Computed values

- gallium zinc oxide (amorphous, 1 Ga per 1 Zn), Zn atom (neighbours O at 1.89, 1.95, 1.99 and 2.06 Å; nearest metal Ga at 2.82 Å), quenched, defect-free, sample ID 8: r2SCAN (remark: not checked against measurements; a learned potential made the glass) Zn 1s binding energy shift without final-state effects, relative to the Zn average in the defect-free film 0.04 eV
- amorphous In-Zn oxide (In:Zn = 1:5), Zn atom (bonded to 4 O; 2.85 Å from the defect) at interstitial H (charge +1; as a hydroxyl; nearest metals Zn at 2.3 Å, Zn at 2.4 Å, Zn at 2.8 Å, Zn at 2.8 Å and Zn at 2.8 Å): r2SCAN (remark: not checked against measurements; a learned potential made the glass; without the cell's charged background, about 0.2 eV higher per unit of positive charge; with the core hole its sign may differ) Zn 1s binding energy shift without final-state effects, relative to the Zn average in the defect-free film -0.11 eV, initial-state Zn 1s core-level shift (CLS) from the same atom's binding energy in the pristine structure -0.02 eV
- amorphous In-Ga-Zn oxide (In:Ga:Zn = 2:1:2), Zn atom (neighbours O at 1.88, 1.92, 2.00 and 2.06 Å; nearest metal Zn at 3.00 Å; 3.07 Å from the defect) at interstitial H (charge +1; as a hydroxyl; nearest metals Zn at 2.3 Å, Ga at 2.5 Å, Zn at 2.5 Å, In at 2.7 Å and Ga at 2.9 Å): r2SCAN (remark: not checked against measurements; a learned potential made the glass; without the cell's charged background, about 0.2 eV higher per unit of positive charge; with the core hole its sign may differ) Zn 1s binding energy shift without final-state effects, relative to the Zn average in the defect-free film -0.01 eV, initial-state Zn 1s core-level shift (CLS) from the same atom's binding energy in the pristine structure 0.38 eV
- amorphous phase of In-Ga-Zn-O with 2:1:3 cation stoichiometry, Zn atom (with a share of the trapped electrons; neighbours O at 1.89, 1.94 and 2.10 Å; nearest metal Zn at 2.44 Å; 2.51 Å from the defect) at interstitial H (charge -1; as a hydroxyl; nearest metals Zn at 2.5 Å, Ga at 2.7 Å, Zn at 2.7 Å, In at 2.9 Å and In at 2.9 Å): r2SCAN (remark: not checked against measurements; a learned potential made the glass; it may ionize in a larger cell; metals trap two of the electrons, and in HSE06 such forms are almost never as stable as charge +1; includes a lasting rearrangement of the glass; without the cell's charged background, about 0.2 eV higher per unit of positive charge; with the core hole its sign may differ) Zn 1s binding energy shift without final-state effects, relative to the Zn average in the defect-free film 0.69 eV, initial-state Zn 1s core-level shift (CLS) from the same atom's binding energy in the pristine structure 0.93 eV